Computed values

At the r²SCAN level, orthorhombic SrSi₂O₅ [#64] shows an average phonon frequency of the Sr atoms of 140 1/cm, an average phonon frequency of the Si atoms of 540 1/cm and an average phonon frequency of the O atoms of 533 1/cm. According to r2SCAN+rVV10, triclinic NaI·2H₂O [#2] has an average phonon frequency of the Na atoms of 174 1/cm, an average phonon frequency of the O atoms of 352 1/cm, an average phonon frequency of the H atoms of 1625 1/cm and an average phonon frequency of the I atoms of 58 1/cm. According to r²SCAN, monoclinic YCuSe₂ [#12] has an average phonon frequency of the Y atoms of 141 1/cm, an average phonon frequency of the Cu atoms of 110 1/cm and an average phonon frequency of the Se atoms of 148 1/cm. At the r²SCAN level, cubic Cs₂PtH₆ [#225] shows an average phonon frequency of the Cs atoms of 54 1/cm, an average phonon frequency of the Pt atoms of 89 1/cm and an average phonon frequency of the H atoms of 1110 1/cm. According to r2SCAN+U, monoclinic SrCeI₄ [#15] has an average phonon wavenumber of 78 1/cm, a Debye temperature from the mean phonon frequency of 149 K, a largest phonon DOS gap of 0 1/cm, a vibrational energy at 0 K of 14.5 meV per atom and a specific isochoric heat capacity cv at T = 298 K of 0.201 J/g·K. At the r²SCAN level, orthorhombic Ca₃MnN₃ [#63] shows an average phonon frequency of the Ca atoms of 214 1/cm, an average phonon frequency of the Mn atoms of 305 1/cm and an average phonon frequency of the N atoms of 437 1/cm. At the r2SCAN+U level, trigonal FeGaRuO₆ [#163] shows an average phonon wavenumber of 370 1/cm, a Debye temperature from the mean phonon frequency of 709 K, a largest phonon DOS gap of 33 1/cm, a vibrational energy at 0 K of 68.7 meV per atom and a specific isochoric heat capacity cv at T = 298 K of 0.526 J/g·K. At the r²SCAN level, cubic CoNi₃Si₈ [#221] shows an average phonon frequency of the Co atoms of 266 1/cm, an average phonon frequency of the Ni atoms of 240 1/cm and an average phonon frequency of the Si atoms of 326 1/cm. At the r2SCAN+rVV10 level, rhombohedral CdGa₄Sb₄Se [#160] shows an average phonon frequency of the Cd atoms of 96 1/cm, an average phonon frequency of the Ga atoms of 167 1/cm, an average phonon frequency of the Sb atoms of 130 1/cm and an average phonon frequency of the Se atoms of 146 1/cm. According to r2SCAN+rVV10, monoclinic C₇H₆FNO₄ [#15] has an average phonon frequency of the C atoms of 915 1/cm, an average phonon frequency of the H atoms of 1663 1/cm, an average phonon frequency of the O atoms of 509 1/cm, an average phonon frequency of the N atoms of 804 1/cm and an average phonon frequency of the F atoms of 219 1/cm. At the r²SCAN level, orthorhombic V₃SiC [#63] shows an average phonon frequency of the V atoms of 264 1/cm, an average phonon frequency of the Si atoms of 359 1/cm and an average phonon frequency of the C atoms of 624 1/cm. At the r²SCAN level, triclinic Na₆Be₈O₁₁ [#2] shows an average phonon frequency of the Na atoms of 182 1/cm, an average phonon frequency of the Be atoms of 705 1/cm and an average phonon frequency of the O atoms of 469 1/cm.